Within PBE, Sb substituting for Te in Pb3SSeTe in P3m1 (1 in 4) is found to have an a-axis length of 4.401 angstrom, a c of 10.87 angstrom, a mean distance between the dopant and its 6 nearest neighbours of 3.168 angstrom and a volumetric strain based on volume per atom of -1.040 %.
Within PW91, the (10-10) surface of In5GaP6 (indium gallium phosphide) in P31m (6.2 Å film) is found to have an electron affinity χ of 4.24 eV.
Within mBJ, CdMgZnO3 in P1 is found to have an effective mass of electrons of 0.37 m0.
A B_N center in rock-salt ZrN in Fm-3m (12.5% B) was studied in PBEsol, where its a-axis length equals 4.591 angstrom, its mean distance between the dopant and its 6 nearest neighbours equals 2.306 angstrom and its volumetric strain based on volume per atom equals 2.441 %.
Within PBE, a GeSiO4(010) slab in P21/c (8.6 Å film) (remark: doubtful: it includes the strain energy of another functional's geometry) is found to have a surface energy σ of 0.85 J/m2.
Within HSE06, Fe substituting for Mn (site 1 of 2) in MgMn4O6 in P-1 (1 in 12) is found to have a calculated largest energy gap near the Fermi level of 1.639 eV, a calculated HOMO-LUMO gap of 1.639 eV, a M_tot per cell of 5 μB and a maximum local spin moment of 3.893 μB.
Within PBEsol, a v_In^{0} center (site 1 of 2) in bixbyite In2O3 in Ia-3 (40-atom cell, In-rich) is found to have an E_form of 9.17 eV.
Within PBE, RuCoSi2 (ruthenium cobalt silicide) in P4/mmm is found to have a density of electronic states g(E) within roughly 0.2 eV on either side of the Fermi level of 0.439 states/eV per atom, a mean carrier speed at the Fermi energy of 4.074 10⁵ m/s, a modulus of rigidity (Hill average) of 79.21 GPa, an E_Hill of 213.6 GPa, a C11 of 360.7 GPa and a C12 of 186.9 GPa.
Within r2SCAN, a LiNbO3-type TaLiO3(11-20) slab (7.8 Å film) is found to have an electron affinity χ of 3.88 eV.
The (11-20) surface of In2AlSb3 in P3m1 (4.5 Å film) was studied in r2SCAN, where its ionization potential (IP) equals 5.14 eV.
Pb3O4 in P42/mbc was studied in optB86b-vdW, where its reciprocal of the direction-averaged inverse hole effective mass equals 1.097 m0.
Within MACE-MPA-0+D3(BJ) (machine-learned potential), YAlO3 (yttrium aluminum oxide) in R32 is found to have a formation energy of -3.33 eV atom⁻¹. Experimentally, YAlO3 (perovskite, Pnma) has a formation enthalpy of -1813.4 kJ/mol, or -3.7589 eV/atom (298 K).
Within r2SCAN, a hcp Cu(0001) slab in P63/mmc (8.2 Å film) is found to have a density of electronic states g(E) within roughly 0.2 eV on either side of the Fermi level of 0.347 states/eV per atom.
Nb substituting for Hf in HfZrSi2O8 in I-4m2 (1 in 4) was studied in PBE, where its M_tot per cell equals 1 μB.
A v_Se^{0} center in Mo2S3Se in P3m1 (24-atom cell, from the pure elements) was studied in PBE+D3(BJ), where its E_form equals 2.74 eV.
A v_Zr^{0} center in ZrTaC2 (zirconium tantalum carbide) in R-3m (28-atom cell, from the pure elements) was studied in PBEsol, where its E_form equals 6.66 eV.
The (11-20) surface of TiMoC (titanium molybdenum carbide) in P3m1 (7.5 Å film) was studied in PBEsol, where its surface energy σ equals 3.28 J/m2.
Within HSEsol, an AlGaSbAs(11-20) slab in R3m (4.2 Å film) is found to have a calculated smallest direct gap of 2.230 eV.
A sheet of Ga2TeSe in P3m1 (1 layer) was studied in revPBE+D3(BJ) (remark: doubtful), where its electron affinity χ equals 3.74 eV.
Within PBE, an In2SrSbP(11-20) slab in P63mc (4.4 Å film) is found to have a surface energy σ of 0.41 J/m2.
Within HSE06, the (110) surface of ScInN2 (scandium indium nitride) in P4/mmm (4.6 Å film) is found to have an electron affinity χ of 3.50 eV.
The (010) surface of In2AlP3 (indium aluminum phosphide) in Cc (3.5 Å film) was studied in LDA, where its calculated smallest direct gap equals 2.151 eV.
intermetallic Ni4AuCuSn2 in R-3m was studied in r2SCAN, where its a-axis length equals 4.249 angstrom and its c equals 21.04 angstrom.
The (100) surface of Mn2AlB2 MAB phase in Cmmm (5.8 Å film) was studied in PBE, where its WF equals 4.48 eV.